DFT results

LDA gives wurtzite-type GaN with magnesium substituted on 8.33% and zirconium on 8.33% of the cation sites ((0001) thin film, in-plane biaxial strain 0%, one Ga40Mg4Zr4N48 quasirandom supercell, homogeneous ferroelectric switching along the path through the planar h-BN-like configuration) (remark: not checked against measurements) a switching barrier of 431.5 meV per formula unit, an energy of the reversed state relative to the start, with the dopants left in place of 3.0 meV per formula unit and a spontaneous polarization (half the charge switched along c) of 128.1 μC/cm².
LDA gives o-ZrO2 (Pca2_1) anion-doped with Se on 1.56% of the anion sublattice (free of stress, Zr32O63Se per cell, coherent 180° polarization switching through the tetragonal (t) phase) (remark: not checked against measurements; the tetragonal structure is distorted) a switching barrier of 56.3 meV per formula unit, an energy of the reversed state relative to the start, with the dopants left in place of 0.0 meV per formula unit and a spontaneous polarization (half the charge switched along c) of 58.8 μC/cm².
LDA gives the polar Pca2₁ phase of Hf0.5Zr0.5O2 with 6.25 cat.% Al and H on 3.12% of anion sites (fully relaxed, one Hf15Zr15Al2O62H2 SQS, lowest unconstrained polarization switching pathway found for 32 f.u.) (remark: not checked against measurements) a switching barrier of 39.0 meV per formula unit.
r2SCAN+rVV10 gives cation-codoped polar orthorhombic Hf0.5Zr0.5O2 containing Y (6.25% of cation sites) and W (3.12% of cation sites) (fully relaxed at zero stress, one Zr15Hf14Y2WO64 special quasirandom structure, uniform switching path that exchanges the polar and spacer layers) (remark: not checked against measurements) a switching barrier of 45.7 meV per formula unit, an energy of the reversed state relative to the start, with the dopants left in place of 0.5 meV per formula unit and a spontaneous polarization (half the charge switched along c) of 53.0 μC/cm².
LDA gives w-Al0.67Sc0.33N:Y with Y at 16.7% of cation sites ((0001) thin film, in-plane biaxial strain +1%, one Al24Sc16Y8N48 quasirandom supercell, homogeneous ferroelectric switching along the path through the planar h-BN-like configuration) (remark: not checked against measurements) a switching barrier of 85.5 meV per formula unit and an energy of the reversed state relative to the start, with the dopants left in place of 0.8 meV per formula unit.
LDA gives cation-codoped polar orthorhombic Hf0.5Zr0.5O2 containing La (6.25% of cation sites) and W (3.12% of cation sites) (zero pressure, single Zr15Hf14La2WO64 SQS realization, uniform (no nucleation or domain walls) switching via Pbcm with through-plane O displacement past the cations) (remark: not checked against measurements) a switching barrier of 137.8 meV per formula unit, an energy of the reversed state relative to the start, with the dopants left in place of 2.8 meV per formula unit and a spontaneous polarization (half the charge switched along c) of 67.4 μC/cm².
r2SCAN+rVV10 gives wurtzite-type AlN with magnesium substituted on 16.7% and zirconium on 16.7% of the cation sites ((0001)-oriented film at 0% biaxial strain, single Al32Mg8Zr8N48 special quasirandom structure, lowest unconstrained polarization-switching path found for 48 formula units) (remark: not checked against measurements) a switching barrier of 61.0 meV per formula unit.
r²SCAN gives wurtzite Zn0.67Mg0.33O with Sc on 8.33% of the cation sites and compensating vacancies on 4.17% of the cation sites (stress-free, one quasi-random Zn26Mg16Sc4O48 cell, lowest unconstrained path found for polarization reversal in 48 formula units) (remark: not checked against measurements; its saddle is one of uniform reversal) a switching barrier of 16.1 meV per formula unit.